{"compound": "rutile VO2", "method": "PBE", "remark": "doubtful: it includes the strain energy of another functional's geometry", "enthalpy of formation [eV atom⁻¹]": -2.42, "experiment": "formation enthalpy = -713 kJ/mol (tetragonal)"}
{"compound": "GaAlSb2", "space_group": "R3m", "system": "(11-20)-oriented surface, 8.8 Å thick", "method": "PBE", "E_vac − E_CBM [eV]": 3.97}
{"compound": "orthorhombic perovskite BaTiO3", "system": "neutral hydrogen at an interstitial site, pure-element reservoirs, 30-atom supercell", "method": "MACE-MPA-0 (machine-learned potential)", "defect formation energy [eV]": 0.30}
{"compound": "SnGeO4", "space_group": "P-421m", "system": "(100)-oriented surface, 7.0 Å thick", "method": "PBE", "calculated VBM–CBM gap [eV]": 1.71}
{"compound": "Ba2ZrSnO6", "space_group": "P4/mmm", "system": "neutral barium vacancy, simulation box of 30 atoms", "method": "r2SCAN+D3(BJ)", "remark": "doubtful", "total spin moment ms of the cell [μ_B]": 2}
{"compound": "hexagonal-diamond Ge", "space_group": "P63/mmc", "method": "HSE03", "calculated minimum vertical band gap [eV]": 0.270}
{"compound": "Al4HfTiO10", "space_group": "Amm2", "system": "nitrogen-on-oxygen substitution (next to 2 Al and 2 Hf), 10% N-doped", "method": "WC", "total spin moment ms of the cell [μ_B]": 0.963, "max. atomic spin moment ms [μ_B]": 0.241}
{"compound": "GaAl2P2As", "space_group": "Imm2", "system": "(010)-oriented surface, 17.8 Å thick", "method": "PBE", "average nearest-neighbor distance [Å]": 2.386, "slab thickness d between the centres of the outermost atoms [Å]": 16.20, "minimum nearest-neighbour distance [Å]": 2.344}